First-principles data

According to r²SCAN+rVV10 with HSE06 band edges, a substitutional C impurity at the Se site in cristobalite-like germanium diselenide (I-42d, No. 122) (each chemical potential set to the energy per atom of the pure element) (remark: not checked against measurements) has a formation energy with Fermi level in mid gap of 4.24 eV and a most stable charge with Fermi level in mid gap of -1 e.
At the r²SCAN with HSE06 band edges level, a substitutional Mo impurity at the Ga site in CuAu-ordered GaAlAs2 (ordered structure, atoms exchanged with the bulk elements) (remark: not checked against measurements) shows a formation energy with Fermi level in mid gap of 2.71 eV and a most stable charge with Fermi level in mid gap of 1 e.
At the hybrid DFT (HSE06) level, P on Se's site in 2H-MoSe2 (P63/mmc) (with the pure elements as reservoirs) (remark: not checked against measurements) shows a formation energy with Fermi level in mid gap of 0.91 eV, a most stable charge with Fermi level in mid gap of -1 e, a formation energy with Fermi level at valence band top (charge 0) of 1.36 eV and a formation energy with Fermi level at valence band top (charge -1) of 1.62 eV.
According to r²SCAN with HSE06 band edges, a P interstitial defect in alpha-silicon nitride (P31c, No. 159) (each chemical potential set to the energy per atom of the pure element) (remark: a lower state may be missing; not checked against measurements) has a formation energy with Fermi level in mid gap of 5.35 eV and a most stable charge with Fermi level in mid gap of 0.00 e.